Calculated properties

## Li2CdGe (Fm-3m)
rVV10 results
formation energy: -0.3 eV/atom

## CeSn (I41/amd)
BLYP results
remark: doubtful: it includes the strain energy of another functional's geometry
formation energy: -0.4 eV/atom